{"formula": "Si52N56H16 model of Si-rich a-SiN:H with 13% hydrogen content", "case": "reaction Si-H + NH3 → Si-NH2 + H2 of one molecule with one Si-H bond, at one 1.49 Å bond picked for a low product, with the attacked Si bonded to 1 H, 2 N and 1 Si, and the leaving H to 1 Si", "xc": "r2SCAN on r2SCAN+rVV10 geometries", "remark": "the same calculation in r2SCAN+rVV10 missed its lab check on reaction energies; the glass is a bond-switching model", "reaction energy (from the free gas and the empty glass, with the by-product removed to the gas, negative if favourable) [eV]": -0.69}
{"formula": "Ni–CH3N(CH3)CH2CHN(CH3)CH3 bond cleavage in adsorbed Ni(CH3N(CH3)CH2CHN(CH3)CH3) on Ni(111), with both fragments staying adsorbed", "xc": "RPBE//rev-vdW-DF2", "remark": "this method puts whole depositions too far uphill", "reaction energy (each species adsorbed separately) [eV]": 1.01}
{"formula": "OSG (SiCOH) with one methyl group per three Si atoms (modeled as Si30C10O55H30)", "case": "reaction Si-O + CH3OH → Si-OCH3 + H-O of one molecule with one Si-O bond, one representative site, d(Si–O) = 1.6 Å, ∠Si–O–Si = 147°, attacked Si bound to 4 O, leaving O to 2 Si", "xc": "r2SCAN+rVV10", "remark": "this method missed its lab check on reaction energies; the glass is a bond-switching model", "reaction energy (from the free gas and the empty glass, negative if favourable) [eV]": 0.18}
{"formula": "elementary step CHCHCHCHCH* + * → CHCHCH* + C2H2* on Al-terminated NiAl(100)", "xc": "r2SCAN+rVV10//rev-vdW-DF2", "remark": "not checked against measurements", "reaction energy (each species adsorbed separately) [eV]": -0.75}
{"formula": "reaction CoCl2* + Si* → CoCl* + SiCl* on Co/Si-terminated CoSi(100) precovered with 13.7 Si per nm²", "case": "supercell area of 1.17 nm²", "xc": "rev-vdW-DF2", "remark": "this method puts whole depositions too far uphill; it may split as it lands; the surface itself rearranges; the layer rearranges into a higher form than its reference, and a lower one may exist", "reaction energy (each species adsorbed separately) [eV]": -0.91}
{"formula": "the reaction N2O* → NO* + N* on Mo(110) precovered with 2.3 acac per nm²", "case": "1.75 nm² cell, acac: acetylacetonate", "xc": "optB88-vdW//rev-vdW-DF2", "remark": "not checked against measurements; the layer rearranges into a higher form than its reference, and a lower one may exist; an adsorbed state may be short-lived; it may split as it lands; the layer has a lower arrangement that the search missed", "reaction energy (each species adsorbed separately) [eV]": -1.77}
{"formula": "adsorbed AlH(CH3)2 splitting into adsorbed AlH(CH3) and adsorbed CH3 on the Al-terminated (100) facet of RuAl, precovered with 1.9 PF3 nm⁻²", "case": "supercell area of 1.07 nm²", "xc": "r2SCAN+rVV10//rev-vdW-DF2", "remark": "this method puts whole depositions too far uphill; it may split as it lands", "reaction energy (each species adsorbed separately) [eV]": 0.64}
{"formula": "bromine-passivated Si(100)-2×1 surface with one bromine atom on each dimer atom", "case": "etch step (*Si)SiBr3 + Cl2(g) → *SiCl + SiBr3Cl(g) (Cl2 breaking the last Si-Si back bond; once the site has reacted with 2 Br2), cell area 1.18 nm²", "xc": "rev-vdW-DF2//r2SCAN+rVV10", "remark": "not checked against measurements; includes the strain of a crowded layer; may include the relief of strain in an etched pit", "reaction energy (from the separated reactants to the separated products) [eV]": -4.80}
{"formula": "hydrogenated amorphous silicon, with 10% H (modelled as H12Si108)", "case": "reaction Si-Si + HBr → Si-Br + H-Si of one molecule with one Si-Si bond, at one 2.31 Å bond picked as typical, with the attacked Si bonded to 4 Si, and the leaving Si to 4 Si at angles of 100°, 103° and 109° to the bond", "xc": "PBE0-D3(BJ) on r2SCAN+rVV10 geometries", "remark": "the same calculation in r2SCAN+rVV10 missed its lab check on reaction energies; a learned potential made the glass; other bonds change too; some cells of the glass have a lower form; the molecule splits at another bond first; the attacked bond doesn't fully break", "reaction energy (from the free gas and the empty glass, negative if favourable) [eV]": 1.75}
{"formula": "Ge(001) 2×1 surface without co-adsorbates", "case": "reaction SH* → S* + H* (decomposition of an adsorbed fragment; the group's H moves to a surface Ge atom that is bonded to its site, and its S atom bonds to a surface Ge atom that is two bonds from its site) at neighbouring atoms of two dimers in one row (Ge-SH and Ge-H), 2.56 nm² supercell", "xc": "RPBE//r2SCAN+rVV10", "remark": "not checked against measurements", "reaction energy (to the product, at the best site found) [eV]": 0.11}
{"formula": "InN (10-10) surface, otherwise clean", "case": "reaction Al(CH3)2* → AlCH3* + CH3* (decomposition of an adsorbed fragment; the group's CH3 moves to a surface In atom that is three or more bonds from its site, and its Al atom bonds to a surface N atom that is two bonds from its site) at two bonded surface atoms (In-H and N-Al(CH3)2), 1.61 nm² supercell", "xc": "rev-vdW-DF2//r2SCAN+rVV10", "remark": "not checked against measurements; the initial surface has a lower form", "reaction energy [eV]": -0.44, "reaction energy (to the product, at the best site found) [eV]": -0.92}
{"formula": "adsorbate-free GaN(10-10)", "case": "etch step *NH2 + *NH → *N + NH3(g) (NH3 forming from NH2 and a neighbouring NH; once the site has reacted with 3 HBr), cell area 0.99 nm²", "xc": "r2SCAN+rVV10", "remark": "not checked against measurements; other bonds change too; the initial surface may have a lower form", "reaction energy (to the separated products, at the best site found) [eV]": 3.42}